{"formula": "Al2AsP", "sg": "P-4m2", "xc": "r2SCAN meta-GGA", "lattice thermal conductivity in its best direction at 300 K by the Boltzmann equation in r2SCAN [W/(m K)]": 69.47}
{"formula": "NiCoAs2S2", "sg": "P2_1", "xc": "r2SCAN meta-GGA", "formation energy [eV/atom]": -0.42}
{"formula": "Ni5Ge", "sg": "Cmmm", "xc": "r2SCAN meta-GGA", "volume [Å³/atom]": 10.9}
{"formula": "Ho4NiGa12", "sg": "Im-3m", "xc": "r2SCAN meta-GGA", "density [g/cm³]": 8.50, "energy above competing phases [meV/atom]": 7, "states at Fermi level [per eV per atom]": 0.17}